Simulation summary

* Al2 Co1 Ni1 (110) surface in P4/mmm, no. 123, 8.0 Å film: GGA-PBEsol average nearest-neighbor distance 2.416 Å, z$_{max}$ − z$_{min}$ of the slab's atomic positions 6.204 Å, minimum interatomic distance 2.373 Å
* monoclinic HfO$_{2}$ (001) surface in P2$_{1}$/c, no. 14, 13.2 Å film: GGA-PBE E$_{vac}$ − E$_{CBM}$ 3.23 eV; vs lab value: HfO2 (phase not stated): electron affinity 2.7 eV
* alpha-Sn in Fd-3m, no. 227, gallium at a substitutional site (Ga$_{\mathrm{Sn}}$), 1 in 32: GGA-PBE (remark: doubtful) substitution energy E$_{sub}$ -0.04 eV
* zinc-blende GeC in F-43m: GGA-PBEsol average high-frequency dielectric constant 7.954, mean long-wavelength refractive index 2.820, double refraction (n$_{e}$ − n$_{o}$) 0.000